First-principles data

According to r2SCAN+rVV10, the (130) surface of LaSnBi (Cmcm) has a work function of 3.78 eV.
According to r²SCAN, hexagonal Ta₅P₆(11-24) surface (#193) has a work function of 4.58 eV.
According to r²SCAN, tetragonal Li₈Hg(100) surface (#139) has a work function of 2.92 eV.
According to r²SCAN, the (101) surface of Y2Pt4Ga3 (Cmce) has a work function of 4.27 eV.
According to r2SCAN+D4, orthorhombic CuTa₂S₄(001) surface (#62) has a work function of 4.53 eV.
At the r²SCAN level, tetragonal Nb₄CrSi₃(100) surface (#140) shows a work function of 4.40 eV.
At the r²SCAN level, cubic ScMg₂Ag(100) surface (#216) shows a work function of 3.33 eV.
At the r²SCAN level, B2 TiZn(111) surface (#221) shows a work function of 3.68 eV.
According to r²SCAN, hexagonal Hf₃Al(0001) surface (#194) has a work function of 4.18 eV.
According to r²SCAN, tetragonal DyPt₂Ge₂(103) surface (#139) has a work function of 4.29 eV.
At the r²SCAN level, CrB-type ZrPt(110) surface shows a work function of 4.34 eV.
According to r²SCAN, tetragonal Nb₂OsB₂(212) surface (#128) has a work function of 4.33 eV.
According to r²SCAN, monoclinic HfTa₅C₆(10-1) surface (#12) has a work function of 3.43 eV.
According to r²SCAN, the (21-30) surface of Hf2RuAl3 (P63/mmc) has a work function of 3.99 eV.
At the GGA-PBEsol level, monoclinic Zr₅N₂(001) surface (#15) shows a work function of 2.98 eV.
At the GGA-PBEsol level, the (310) surface of VCr (Pm-3m) (no spin) shows a work function of 3.98 eV.
According to r²SCAN, monoclinic AgAuTe(001) surface (#12) has a work function of 5.01 eV.
At the r²SCAN level, the (110) surface of Zr4BN2 (Cmmm) shows a work function of 4.49 eV.
According to GGA-PBEsol, hexagonal Ti₃SiN₂(10-10) surface (#194) has a work function of 3.46 eV.
At the r2SCAN+rVV10 level, rhombohedral Li₄CuAgGe₂(0001) surface (#166) shows a work function of 2.65 eV.
At the r²SCAN level, tetragonal Y₄Fe₃Al₁₆(101) surface (#123) shows a work function of 4.08 eV.
According to r²SCAN, monoclinic Sc₆As₂S(201) surface (#12) has a work function of 2.96 eV.
According to r²SCAN, tetragonal TiMo₂B₂(211) surface (#127) has a work function of 4.05 eV.
According to r²SCAN, monoclinic Ba₅ScO₆(021) surface (#12) has a work function of 2.63 eV.